Simulation summary

crystal, symmetry, case, functional, remark, result
Co4ScZn, "F-43m, No. 216", -, hybrid DFT (HSE06), -, min. optical phonon freq. at Γ (imag. as negative) 116.2 cm^-1
Be3MgTe4, "P-43m, No. 215", -, DFT (r2SCAN), -, "Γ-point frequency of the computational cell's topmost phonon branch 477.5 cm^-1; energy of mixing ΔE_mix (reference states: BeTe and MgTe, both in space group F-43m) 68.91 meV per atom"
In2S, "Cmcm, No. 63", (001) in-plane biaxial strain of -4.5%, DFT (r2SCAN), without LO-TO splitting, maximum zone-center phonon frequency (no LO-TO splitting) 220 cm^-1
Mg4SSe2Te, P-4m2, -, PET-OMat-S (machine-learned potential), -, B0 43 GPa
Sb3Se2, "R-3m, No. 166", (0001) in-plane biaxial strain of -2.4%, DFT (PBEsol), -, mean atomic volume 26 A^3/atom
Ge2IrRhSr, "I-4m2, No. 119", -, WC, -, mean atomic volume 19 A^3/atom
CaRh3Sc2, "P4/mmm, No. 123", -, DFT (PBEsol), -, min. optical phonon freq. at Γ (imag. as negative) 81.48 cm^-1
Heusler HfPd2Sn, -, -, hybrid DFT (HSE06), -, density of states within about 0.2 eV of the Fermi energy 0.303 states/eV per atom; average Fermi velocity 6.327 10⁵ m/s; Hill shear modulus 24.22 GPa; VRH Young's modulus 69.19 GPa; elastic tensor component C11 162.9 GPa; elastic tensor component C12 161.1 GPa
Cs2F6NaZn, "Fm-3m, No. 225", -, SevenNet-l3i5 (machine-learned potential), -, mean atomic volume 18 A^3/atom
ClCsO6Ti, "P312, No. 149", (0001) in-plane biaxial strain of -2.4%, B1WC, -, calculated Eg^dir 3.125 eV
MgCd2Sn2Se5, R3m, -, PET-OMat-S (machine-learned potential), -, B0 54 GPa
CdS2Sn, "P6_3mc, No. 186", -, PBE0, -, calculated Eg^dir 2.716 eV
elpasolite F6InK2Na, -, -, DFT (r2SCAN), -, Γ-point frequency of the computational cell's topmost phonon branch 536.5 cm^-1
ilmenite-type CaO3Pb, "R-3, No. 148", -, DFT (PBEsol), -, mean atomic volume 14 A^3/atom
ClOV, "C2/m, No. 12", -, DFT (PBEsol), -, magnetic moment per atom 0.7 μB per atom
Ge3Si2Sn, "Cm, No. 8", -, LC-ωPBE, -, calculated Eg^dir 5.892 eV